Computed values

According to r2SCAN+rVV10, the reaction Cu* + Cl* + HI(g) → CuI* + HCl(g) at a top Cu atom (originally bonded to 4 Cl) on CuCl2(001) slab (cell area 1.67 nm²) (remark: not checked against measurements; a lower magnetic state may exist) has a reaction energy ΔE for taking up the ligand of -0.19 eV.